With r2SCAN meta-GGA, we obtain for copper on the cobalt site in cubic CoSi in P2₁3 (remark: not checked against measurements) a formation energy relative to that of Cu's most stable site (extreme Co-rich limit, where a native defect costs no energy) of 1.32 eV, a formation energy relative to that of Cu's most stable site (extreme Si-rich limit, where a native defect costs no energy) of 0.00 eV and a formation energy relative to that of Cu's most stable site (chemical potentials midway between their two extremes) of 0.00 eV.